{"compound": "Al3Ga5N4P4", "space_group": "Pm, #6", "method": "TM", "calculated occupied-unoccupied gap [eV]": 0.000}
{"compound": "TiRuAgAl", "space_group": "I-4m2", "system": "neutral Ru-on-Ag antisite, 36-atom cell, from the pure elements", "method": "HSE06", "remark": "doubtful: it includes the strain energy of another functional's geometry", "energy of formation [eV]": -2.37}
{"compound": "CdHgSSe", "space_group": "P3m1", "system": "(11-20) surface, 8.5 Å film", "method": "PET-OMat-S+D3(BJ) (machine-learned potential)", "E_surf [J m-2]": 0.35}
{"compound": "Pt2B(10-11) surface", "space_group": "P6_3/mmc, #194", "system": "7.3 Å thick", "method": "PBEsol", "remark": "doubtful", "electronic density of states near the Fermi level (within about 0.2 eV) [states/eV per atom]": 0.361}
{"compound": "AlPtFeHf(110) surface", "space_group": "F-43m, #216", "system": "4.4 Å thick", "method": "r2SCAN", "electronic density of states near the Fermi level (within about 0.2 eV) [states/eV per atom]": 0.557, "largest local magnetic moment (spin contribution) [μB]": 2.605}
{"compound": "BiInPt5", "space_group": "P4/mmm, #123", "method": "WC", "electronic density of states near the Fermi level (within about 0.4 eV) [states/eV per atom]": 0.403}
{"compound": "Zn3Pt(100) surface", "space_group": "I4/mmm, #139", "system": "5.7 Å thick", "method": "PBEsol", "E_surf [J m-2]": 1.41}
{"compound": "MoGeSi(110) surface", "space_group": "P4/mmm, #123", "system": "4.6 Å thick", "method": "LDA", "remark": "doubtful: it includes the strain energy of another functional's geometry", "E_surf [J m-2]": 2.22}
{"compound": "AgBSe2", "space_group": "I-42d, #122", "method": "PBEsol", "formation energy per atom [eV per atom]": -0.06}
{"compound": "Al2CuO4", "space_group": "Fd-3m, #227", "system": "F-on-O substitution, 1 out of 16", "method": "r2SCAN", "electronic density of states near the Fermi level (within about 0.4 eV) [states/eV per atom]": 0.303, "DOS spin polarization near E_F [%]": -94.29, "net magnetic moment of the simulation cell (spin only) [μB]": 3, "largest local magnetic moment (spin contribution) [μB]": 0.622}
{"compound": "W5Nb4(100) surface", "space_group": "I4/mmm, #139", "system": "9.6 Å thick", "method": "HSE06", "remark": "doubtful", "electronic density of states near the Fermi level (within about 0.2 eV) [states/eV per atom]": 0.691}
{"compound": "Rh4PtAl5", "space_group": "P4/mmm", "system": "neutral Al vacancy (site 3 of 3), 40-atom cell", "method": "rev-vdW-DF2", "electronic density of states near the Fermi level (within about 0.4 eV) [states/eV per atom]": 0.296}
{"compound": "PbLa2I2", "space_group": "R-3m, #166", "system": "neutral I on the Pb site, 35-atom simulation cell, with respect to the elemental phases", "method": "PET-OMat-S+D3(BJ) (machine-learned potential)", "energy of formation [eV]": -1.83}
{"compound": "MoW2SiC4(11-20) surface", "space_group": "P3m1, #156", "system": "6.2 Å thick", "method": "HISS+SOC", "remark": "doubtful: the cells may differ in a second way, such as a distortion that only some of them made, so their differences needn't come from the stated change", "calculated band gap [eV]": 0.00}
{"compound": "cubic Li2S(110) surface", "system": "4.0 Å thick", "method": "PBEsol+D3(BJ)", "IP [eV]": 5.21}
{"compound": "AsP", "space_group": "P21/m", "system": "Sb substituting for As, 1 in 16", "method": "r²SCAN+D3(BJ)", "b-axis lattice constant [Å]": 3.429, "unit-cell parameter c [Å]": 5.964, "average distance from the dopant site to its 3 nearest neighbors [Å]": 2.603}
{"compound": "ZrPbO3(010) surface", "space_group": "P2_1/c, #14", "system": "11.1 Å thick", "method": "PBEsol", "E_surf [J m-2]": 0.83}
{"compound": "AgCs3F4(100) surface", "space_group": "Immm, #71", "system": "4.0 Å thick", "method": "r²SCAN+rVV10", "IP [eV]": 3.10}
{"compound": "RuPdGaAl", "space_group": "F-43m", "system": "Ni substituting for Al, 12.5% Ni", "method": "r2SCAN", "cell parameter a [Å]": 6.014, "average distance from the dopant site to its 8 nearest neighbors [Å]": 2.622, "volume change per atom [%]": -0.656}
{"compound": "tetragonal AlNaH4(101) surface", "system": "4.5 Å thick", "method": "HSE06", "geometric slab thickness excluding atomic radii [Å]": 4.263, "min. internuclear distance [Å]": 1.621}
{"compound": "BSi2P", "space_group": "I-42d, #122", "system": "Zn-on-B substitution, 1 out of 10", "method": "r2SCAN", "energy of substitution [eV]": 2.60}
{"compound": "Cu3RhMg4", "space_group": "P4/mmm, #123", "system": "Au-on-Rh substitution, 1 out of 4", "method": "HSE06", "electronic density of states near the Fermi level (within about 0.4 eV) [states/eV per atom]": 0.307}
{"compound": "MnIn2TeO8", "space_group": "Cmmm, #65", "system": "Tl-on-In substitution, 25% Tl substitution", "method": "HSE06", "cell parameter a [Å]": 6.590, "b-axis lattice constant [Å]": 6.985, "unit-cell parameter c [Å]": 6.180, "average distance from the dopant site to its 6 nearest neighbors [Å]": 2.196, "volume change per atom [%]": 1.739}
{"compound": "ThAsS", "space_group": "P4/nmm, #129", "system": "neutral As vacancy, 24-atom simulation cell, with respect to the elemental phases", "method": "HSE06", "remark": "doubtful: it includes the strain energy of another functional's geometry", "energy of formation [eV]": 1.52}